Simulation summary

Within DFT (PBE), monoclinic MgSnPb3Se3Te2 (Cm) is found to have a heat of formation of -0.6 eV atom⁻¹.
tetragonal Ti2SnN3Br (P4/mmm) was studied in DFT (PBE) (remark: doubtful: it includes the strain energy of another functional's geometry), where its heat of formation equals -0.7 eV atom⁻¹.
Within revPBE, orthorhombic Ni8As6BiSb (Fmm2) (remark: doubtful: it includes the strain energy of another functional's geometry) is found to have a heat of formation of -0.2 eV atom⁻¹.
cubic Mg3CdO4 (P-43m) was studied in RPBE, where its heat of formation equals -2.1 eV atom⁻¹.
Within WC, PdPtTe2 (Pm) (remark: doubtful: it includes the strain energy of another functional's geometry) is found to have a heat of formation of -0.3 eV atom⁻¹.
orthorhombic Hf2CSi (Pmn21) was studied in PET-MAD-S 1.6 (machine-learned potential), where its heat of formation equals -0.6 eV atom⁻¹.
monoclinic Sn3Ge5S4Se4 (Pm) was studied in r²SCAN+rVV10, where its heat of formation equals -0.3 eV atom⁻¹.
tetragonal WNbO4 (P-421m) was studied in DFT (PBE), where its heat of formation equals -2.2 eV atom⁻¹.
Within WC, rhombohedral CsKGe2I6 (R3m) is found to have a heat of formation of -1.2 eV atom⁻¹.
trigonal Cs2Rb2IrCuC4 (P3m1) was studied in DFT (PBEsol), where its heat of formation equals 0.2 eV atom⁻¹.
A sheet of Pd2TeSe3 was studied in DFT (PBE), where its heat of formation equals -0.3 eV atom⁻¹.
Within AM05, gahnite (ZnAl2O4) is found to have a heat of formation of -2.6 eV atom⁻¹. Experimentally, ZnAl2O4 (Fd-3m) has a formation enthalpy of -493.6 kcal/mol (gahnite, 298 K).
Within DFT (PBEsol), monoclinic Al3In2As3Sb2 (Cm) is found to have a heat of formation of -0.2 eV atom⁻¹.
trigonal Ge3C (P3m1) was studied in PET-OMAD-S (machine-learned potential), where its heat of formation equals 0.5 eV atom⁻¹.
monoclinic BaSr3Mg2P3Cl3 (Cm) was studied in r2SCAN meta-GGA (remark: doubtful: it includes the strain energy of another functional's geometry), where its heat of formation equals -1.6 eV atom⁻¹.
tetragonal NbCoNiSi2 (I-4m2) was studied in SevenNet-0 (machine-learned potential) (remark: doubtful: it relaxed to a cell whose proportions differ from the given one's by over 8%), where its heat of formation equals -0.6 eV atom⁻¹.
Within r2SCAN meta-GGA, monoclinic GaAl5P4Sb2 (Cm) is found to have a heat of formation of -0.5 eV atom⁻¹.
monoclinic YSc2InN4 (C2/m) was studied in PET-MAD-S 1.6+D3(BJ) (machine-learned potential), where its heat of formation equals -1.6 eV atom⁻¹.
orthorhombic Cd3ZnS4 (Amm2) was studied in SevenNet-l3i5 (machine-learned potential), where its heat of formation equals -0.7 eV atom⁻¹.
Within SevenNet-0 (machine-learned potential), triclinic Cs3P2Br4Cl5 (P1) is found to have a heat of formation of -1.2 eV atom⁻¹.
rhombohedral In3Al2P5 (R3m) was studied in PET-OMat-S (machine-learned potential), where its heat of formation equals -0.4 eV atom⁻¹.
Within r2SCAN meta-GGA, trigonal HfTiVN3 (P3m1) is found to have a heat of formation of -1.7 eV atom⁻¹.
Cd3Zn2Te5 (Imm2) was studied in MACE-MPA-0 (machine-learned potential), where its heat of formation equals -0.5 eV atom⁻¹.
monoclinic GaAlO3 (Cm) was studied in DFT (PBE), where its heat of formation equals -2.4 eV atom⁻¹.
A sheet of Bi4Sb2Te9 (Cm) (1 layer) was studied in r²SCAN+D4 (remark: doubtful: it includes the strain energy of another functional's geometry), where its heat of formation equals -0.2 eV atom⁻¹.
Within r2SCAN meta-GGA, cubic AlB3N4 (P-43m) is found to have a heat of formation of -1.1 eV atom⁻¹.
Ta2O5 (Cmmm) was studied in LAK (remark: doubtful: it includes the strain energy of another functional's geometry), where its heat of formation equals -3.2 eV atom⁻¹. In the lab, Ta2O5 (phase not stated) shows a formation enthalpy of -488.8 kcal/mol (298 K, combustion calorimetry).
Within DFT (PBEsol), Ba3SrCo4O12 (Pm) is found to have a heat of formation of -1.9 eV atom⁻¹.
Within SevenNet-0 (machine-learned potential), orthorhombic MgSnGeO5 (Amm2) is found to have a heat of formation of -1.9 eV atom⁻¹.
Within DFT (PBEsol), α-NaFeO2-type KBiS2 (remark: doubtful: it includes the strain energy of another functional's geometry) is found to have a heat of formation of -0.8 eV atom⁻¹.
Within SevenNet-l3i5 (machine-learned potential), K2NaLiTa4O12 (Amm2) is found to have a heat of formation of -2.7 eV atom⁻¹.
orthorhombic MgCdPbO4 (Imma) was studied in PBE+D3(BJ) (remark: doubtful: it includes the strain energy of another functional's geometry), where its heat of formation equals -1.4 eV atom⁻¹.